r²SCAN predicts that an H atom (neighbours Ga at 1.71 Å (which has 4 O), Ga at 2.00 Å (4 O); nearest O at 2.36 and 2.58 Å) at interstitial H (charge -1; as H on metal; nearest metals Ga at 1.7 Å, Ga at 2.0 Å, In at 3.1 Å, In at 3.1 Å and In at 3.3 Å) in indium gallium oxide (amorphous, 1 In per 1 Ga) (remark: such values missed their lab check, which had only other elements; a learned potential made the glass; usually not the lowest form at this charge) has a quadrupole coupling C_Q of ²H of 0.039 MHz and a field-gradient asymmetry η of 0.58.

r2SCAN+rVV10 predicts that the short-circuited Ag/PbTiO₃/Ag heterostructure (tetragonal P4mm film, all layers (001)-oriented) (16 cation planes thick, ending in TiO2 below and PbO above, fcc Ag strained to fit the film, abrupt single-domain model, polarized toward the top interface) (remark: not checked against measurements; the electrode is strained by up to 5.0%; a band edge is near the Fermi level in r2SCAN+rVV10, so carriers may spill into the film) has an out-of-plane polarization in the film's middle as a share of the bulk's of 84 %.

ωB97M-V/SMD//B3LYP-D4 gives the second intermediate in the aqueous cleavage of the Si-Si bond of SiH3-SiH3 (a cluster model of silicon) by water (6 further explicit waters, in pure water, associative path; at this point: with the bond broken and a new group on the center) an intrinsic atomic orbital charge on the central Si of 1.00 e, an intrinsic atomic orbital charge on the leaving Si of -0.21 e and a Si-O Wiberg bond order (new bond) of 0.74.

transition-state theory on HSE06-D3(BJ)//r2SCAN+rVV10 with a ωB97M-V cluster correction predicts that the reaction (O)2GaMe* + H2O → (O)2Ga(OH)* + CH4 (co-reactant's ligand exchange; following O-H* + GaMe3 → O-GaMe2* + CH4 and then O-H* + O-GaMe2* → (O)2GaMe* + CH4; the grafted Ga is bonded to two O of the surface) on amorphous SiO2 with 4.1 OH per nm² (1.45 nm² cell) (remark: r2SCAN+rVV10 missed its lab check on barriers; one patch of a glass that a learned potential made) has a log10 of the rate constant of crossing the barrier in s⁻¹ (from the adsorbed state, 400 °C) of -0.2.

rev-vdW-DF2 gives ZnI/Cu(111) (remark: an adsorbate has partly split; some starts fell apart, so it may be short-lived) a net Bader charge on the adsorbate of -0.07 e, a work function change on adsorption (one adsorbate per 0.9 nm²) of -0.37 eV and a highest harmonic wavenumber of the adsorbate of 141 cm-1.

harmonic transition-state theory on rev-vdW-DF2 predicts that the elementary step IrO₂* + * → IrO* + O* on Ir(100) (remark: this method missed its lab check on barriers) has a log10 of the forward rate constant in s⁻¹ (200 °C) of 9.0, a log10 of the forward rate constant in s⁻¹ (300 °C) of 9.7, a log10 of the forward rate constant in s⁻¹ (400 °C) of 10.2 and a log10 of the backward rate constant in s⁻¹ (300 °C, per site at unit coverages) of 3.0.

r2SCAN+rVV10 predicts that an antipolar o-ZrO₂ (211) film (Pbca, freestanding, 5 cation layers thick) (indexed on a 10.1 × 5.3 × 5.1 Å cell, with 4 × (O replaced by NH) on each face per 91 Å² cell) (remark: not checked against measurements) has an effective coordination number in cation layer 1 (counted from the surface, mean of both faces) of 5.7, an effective coordination number in cation layer 2 (counted from the surface, mean of both faces) of 6.8 and an effective coordination number in cation layer 3 (counted from the surface, mean of both faces) of 6.8.

harmonic transition-state theory on optB88-vdW//rev-vdW-DF2 gives the fragmentation CCHCHCHCC(a) → CHCHCHC(a) + C2(a) on (210)-oriented TiSi with silicon termination (axis convention b < c < a) (remark: the same calculation in rev-vdW-DF2 missed its lab check on barriers; a much lower path may exist) a log10 of the forward rate constant in s⁻¹ (200 °C) of -4.0, a log10 of the forward rate constant in s⁻¹ (300 °C) of -1.0, a log10 of the forward rate constant in s⁻¹ (400 °C) of 1.1 and a log10 of the backward rate constant in s⁻¹ (300 °C, per site at unit coverages) of -0.4.